DFT results

When a substitutional beryllium dopant in germanium (at the measured lattice, charge -2, Td symmetry) is calculated with HSE06, the average Be–Ge bond length (4 bonds of the defect Be, 64-site supercell, single k-point) is 2.241 Å.